rhombohedral Sm2Fe17N3: theory against experiment

### Density
| source | value | notes |
|---|---|---|
| expt. | 7680 kg/m³, or 7.68 g/cm³ | rhombohedral, Th2Zn17 type |
| expt. | 7.67 g/cm³ | - |
| r2SCAN | 7.71 g/cm³ | calculated |